Calculations on one palladium atom incorporated substitutionally on the tantalum sublattice 0.9 Å beneath the epsilon-TaN(10-11) surface terminated by nitrogen with rev-vdW-DF2 (remark: a host atom moved far off its site) yield a height of Pd relative to the top atomic plane of the clean surface of -1.15 Å, a Pd off-centering distance of 0.31 Å, a distance between Pd and the closest N atom of 2.18 Å, a distance between Pd and the closest Ta atom of 2.61 Å, a Bader charge on Pd of -0.30 e and a Δr<sub>max</sub> (host atoms) of 1.27 Å.